At the r2SCAN level, the (110) surface of Y7Pd8AuBi8 (F-43m) shows a surface energy of 0.99 J/m².
At the r2SCAN level, Nb₁₃W₃ (Amm2) shows a density of 10.41 g/cm³, an energy above competing phases of 11 meV/atom, a cohesive energy of 6.73 eV/atom and a states at Fermi level of 1.18 per eV per atom.